Simulation summary

Crystal & Space group & Theory & Result & observed \\
\hline
BSBr & Cc & r2SCAN+D4 & density 2.80 g/cm³; energy above competing phases 76 meV/atom & - \\
Ba$_2$Ge & I4/mcm & DFT-r2SCAN & density 4.52 g/cm³; energy above competing phases 190 meV/atom; cohesive energy 3.10 eV/atom & - \\
Mg$_2$AuAl$_3$ & P6$_3$/mmc & DFT-PBEsol & density 5.10 g/cm³; states at Fermi level 0.27 per eV per atom & - \\
InTe & C2/m & DFT-r2SCAN & density 5.17 g/cm³; energy above competing phases 50 meV/atom; cohesive energy 2.76 eV/atom & InTe (I4/mcm): density 6.29 g/cm³ (298 K) \\
MnCl$_2$ & P4$_2$/mnm & r2SCAN+rVV10 & density 3.17 g/cm³; energy above competing phases 6 meV/atom; cohesive energy 3.69 eV/atom & MnCl2 (R-3m): cohesive energy 3.5 eV per atom (heats of formation); MnCl2 (scacchite, R-3m): density 2.98 g/cm³ (specific gravity) \\
Ra-Ac-Au-Pb compound RaAcAu3Pb & P3m1 & DFT-r2SCAN & density 11.43 g/cm³; energy above competing phases 12 meV/atom; cohesive energy 3.80 eV/atom; states at Fermi level 0.45 per eV per atom & - \\
CdZnSe$_2$ & P3m1 & r2SCAN+rVV10 & density 5.51 g/cm³; cohesive energy 2.86 eV/atom & - \\
Tl$_3$ScCl$_6$ & P2$_1$/c & DFT-r2SCAN & density 4.77 g/cm³; energy above competing phases 14 meV/atom; cohesive energy 3.53 eV/atom & - \\